Calculated properties

With revPBE, we obtain for the (100) surface of LaIrGe3 in I4mm (6.7 Å film) an E_vac − E_F of 3.79 eV.

With PBE+D3(BJ), we obtain for Hf3ZrS8 in P-3m1 a volume per atom of 21.6 A^3/atom.